Calculated properties

Formula, Symmetry, Case, Theory, Remark, Result
HfZrO4, Pc, "Pt on Hf's site, polar orthorhombic phase, Hf and Zr in alternate (001) planes, charge +1, spin 1/2, about C1 symmetry, nucleus: O with 2 Zr at 2.05 to 2.15 Å and 1 Hf at 2.14 Å, 2.9 Å from the atom with the most spin", DD-PBE0 on HSE06 geometries, -, a_iso(¹⁷O) -2.51 MHz; anisotropic part b of the ¹⁷O hyperfine interaction (A∥ = a_iso + 2b) -2.30 MHz; e²qQ/h for ¹⁷O 2.16 MHz; integrated spin magnetization in the atom's Voronoi volume 0.012 electrons
zircon-type hafnium(IV) silicate, -, "Y replacing Hf, charge 0, spin 1/2, about C1 symmetry, nucleus: O with 1 Si at 1.60 Å, 1 Hf at 2.14 Å and 1 Y at 2.36 Å, 2.45 Å from the atom with the most spin", HSE06, the defect's images may have set the spin's place, a_iso(¹⁷O) -3.85 MHz; anisotropic part b of the ¹⁷O hyperfine interaction (A∥ = a_iso + 2b) -13.2 MHz; e²qQ/h for ¹⁷O 3.65 MHz; asymmetry of the EFG tensor 0.47; integrated spin magnetization in the atom's Voronoi volume 0.073 electrons; atomic s spin population ρ_s (PAW sphere) 0.001 electrons
baddeleyite (zirconium(IV) oxide), -, "complex formed by F replacing O and N replacing O, charge +1, spin 1/2, on the O site with 3 Zr at a mean 2.09 Å and the O site with 3 Zr at a mean 2.09 Å, about C1 symmetry, nucleus: O with 3 Zr at 2.05 to 2.19 Å, 2.8 Å from the atom with the most spin", HSE06, this charge is never the stable one, a_iso(¹⁷O) -9.61 MHz; anisotropic part b of the ¹⁷O hyperfine interaction (A∥ = a_iso + 2b) -5.15 MHz; e²qQ/h for ¹⁷O -0.74 MHz; asymmetry of the EFG tensor 0.46; integrated spin magnetization in the atom's Voronoi volume 0.031 electrons; atomic s spin population ρ_s (PAW sphere) 0.001 electrons
monoclinic hafnium(IV) oxide, "P2₁/c, monoclinic", "Pd replacing Hf, charge -1, spin 1/2, about C1 symmetry, nucleus: O with 1 Pd at 1.97 Å and 2 Hf at 2.02 to 2.11 Å, 1.97 Å from the atom with the most spin", r2SCAN on HSE06 geometries, in a test radical the isotropic part was over 25% off the all-electron value, a_iso(¹⁷O) -16.9 MHz; anisotropic part b of the ¹⁷O hyperfine interaction (A∥ = a_iso + 2b) -3.89 MHz
α-aluminum(III) oxide, "R-3c, rhombohedral", "complex formed by Zn replacing Al and Zn replacing Al, charge 0, spin 1, about Ci symmetry, nucleus: O with 3 Al at 1.83 to 1.94 Å and 1 Zn at 1.93 Å, 2.82 Å from the atom with the most spin, mean of 2 alike", r2SCAN on HSE06 geometries, "HSE06, which gave the structure, may spread the hole too far; in a test radical the isotropic part was over 25% off the all-electron value", a_iso(¹⁷O) -8.48 MHz; anisotropic part b of the ¹⁷O hyperfine interaction (A∥ = a_iso + 2b) -8.02 MHz
MgO, Fm-3m, "Sc on Mg's site next to Ti on Mg's site, charge 0, spin 3/2, about C2v symmetry, nucleus: O with 5 Mg at 2.09 to 2.12 Å and 1 Sc at 2.22 Å, 4.59 Å from the atom with the most spin, mean of 2 alike", HSE06, -, a_iso(¹⁷O) 0.11 MHz; anisotropic part b of the ¹⁷O hyperfine interaction (A∥ = a_iso + 2b) -0.34 MHz; e²qQ/h for ¹⁷O -0.24 MHz; asymmetry of the EFG tensor 0.17; integrated spin magnetization in the atom's Voronoi volume 0.012 electrons; site-projected net spin of p character (PAW sphere) 0.003 electrons